optB88-vdW predicts that AsBaPt$_{2}$ in I$\bar{4}$2d (uniaxial strain ∥ [110]: -3%) has a strain-induced change in total energy of 2.581 meV per atom and a uniaxial stress (tension positive) of -0.966 GPa.
MACE-MPA-0 (machine-learned potential) gives LaCuS2 in P3m1 (+1.5% shear strain between [0001] and [1-100]) a strain-induced change in total energy of 0.309 meV per atom and a shear stress σ$_{s}$ of 0.282 GPa.